Calculations on C12F8N4S2 [C2/m] (at 1.5 GPa) with r2SCAN+D3(BJ) yield a longest distance from F to its first shell of neighbours of 1.321 Å and a change in volume of -8.066 %.